Computed values

DFT (r2SCAN) predicts that orthorhombic Hg$_2$MnTe$_3$ in Imm2, orthorhombic has a computed smallest direct gap of 0.59 eV.

hybrid DFT (HSE06) gives triclinic HfTi$_3$O$_8$ in P$\bar{1}$, triclinic a computed smallest direct gap of 4.18 eV.

hybrid DFT (HSE06) predicts that orthorhombic Ge$_4$SiO$_4$TeSe$_5$ in C222$_1$, orthorhombic has a computed smallest direct gap of 2.81 eV.

HSE06+D3 predicts that rhombohedral PbBi$_2$Te$_2$Se$_2$ in R$\bar{3}$m, rhombohedral has a computed smallest direct gap of 0.47 eV, a crystal density of 8.24 g/cc and a decomposition energy ΔE$_d$ (compound minus competing phases) of 0 meV/atom.

hybrid DFT (HSE06) gives tetragonal HgCdS$_2$ in I$\bar{4}$2d, tetragonal a computed smallest direct gap of 1.25 eV.

hybrid DFT (HSE06) gives cubic VF$_2$ in Pa$\bar{3}$, cubic a computed smallest direct gap of 3.99 eV.

hybrid DFT (HSE06) gives LuYN2 in R-3m a computed smallest direct gap of 1.57 eV.

hybrid DFT (HSE06) gives trigonal Bi$_4$CdS$_7$ in P$\bar{3}$m1, trigonal a computed smallest direct gap of 1.35 eV.

DFT (r2SCAN) gives Cu2GaAlSe4 in Pc a computed smallest direct gap of 1.09 eV.

hybrid DFT (HSE06) gives orthorhombic TiS$_2$ in Cmce, orthorhombic a computed smallest direct gap of 1.04 eV.

hybrid DFT (HSE06) gives orthorhombic Ta$_2$VN$_5$ in Cmcm, orthorhombic a computed smallest direct gap of 1.52 eV.

hybrid DFT (HSE06) gives CsRb2Ag2GaS4 in P21/c a computed smallest direct gap of 3.23 eV.

hybrid DFT (HSE06) gives stannite-type Cu$_2$MgSnS$_4$ a computed smallest direct gap of 1.48 eV. Experiment gives it a band gap of 1.6 eV.

hybrid DFT (HSE06) gives YBeSiN3 in Cc a computed smallest direct gap of 3.09 eV and a computed fundamental gap including spin–orbit effects of 2.83 eV.

hybrid DFT (HSE06) predicts that trigonal CaGa$_2$Al$_2$As$_4$ in P$\bar{3}$m1, trigonal has a computed smallest direct gap of 1.41 eV.

hybrid DFT (HSE06) predicts that rhombohedral Ba$_2$SrWO$_6$ in R$\bar{3}$, rhombohedral has a computed smallest direct gap of 4.51 eV, a computed fundamental gap including spin–orbit effects of 4.48 eV, a crystal density of 6.76 g/cc and a decomposition energy ΔE$_d$ (compound minus competing phases) of -36 meV/atom.

hybrid DFT (HSE06) predicts that rhombohedral TlAgBi$_2$SnS$_5$ in R3m, rhombohedral has a computed smallest direct gap of 0.92 eV.

optB86b-vdW gives triclinic Ge$_5$Si$_3$S$_{16}$ in P1, triclinic a computed smallest direct gap of 1.55 eV.

hybrid DFT (HSE06) predicts that tetragonal TaOBr$_3$ in P4$_2$/mnm, tetragonal has a computed smallest direct gap of 3.32 eV.

hybrid DFT (HSE06) predicts that orthorhombic Rb$_2$NiAs$_2$ in Cmcm, orthorhombic has a computed smallest direct gap of 1.59 eV.

hybrid DFT (HSE06) predicts that monoclinic LiTbMgWN$_4$ in Pc, monoclinic (remark: 4f levels left out) has a computed smallest direct gap of 4.41 eV and a computed fundamental gap including spin–orbit effects of 4.07 eV.

hybrid DFT (HSE06) gives rhombohedral Mg$_{13}$Se$_7$S$_6$ in R$\bar{3}$, rhombohedral a computed smallest direct gap of 3.23 eV.

hybrid DFT (HSE06) gives BaGe2As2 in P42mc a computed smallest direct gap of 0.93 eV.

DFT (r2SCAN) gives rhombohedral BiMg$_2$Sc$_3$S$_8$ in R$\bar{3}$m, rhombohedral a computed smallest direct gap of 2.02 eV.